(101) surface of α-cristobalite SiO$_{2}$ bearing 2.4 trimethylsiloxy and 2.4 OH groups per square nanometer, C atom (bonded to H, O and 2 C) of intact adsorbed AlMe2(OiPr), surface coverage 0.61 nm⁻² / r2SCAN on r2SCAN+rVV10 geometries (remark: one of several forms of this termination) / ground-state partial charge on C from Bader analysis: 0.60 e / final-state partial charge on C from Bader analysis, including the charge of the core hole: -0.54 e / number of electrons gained by the adsorbate on core-hole formation from Bader analysis, which overestimates the charge transfer: 0.09
bare Ru(0001) surface, C atom (in C8H10ORu; bonded to H, 2 C and Ru; one of 5 alike) of reacted RuCpEt(CO)2 (split into C8H10ORu (on Ru) and CO (on Ru)), surface coverage 0.99 nm⁻² / r2SCAN on r2SCAN+rVV10 geometries (remark: other products may be lower; a charge-transfer final state, so the main line may lie higher) / final-state partial charge on C from Bader analysis, including the charge of the core hole: -1.23 e / number of electrons gained by the adsorbate on core-hole formation from Bader analysis, which overestimates the charge transfer: 0.81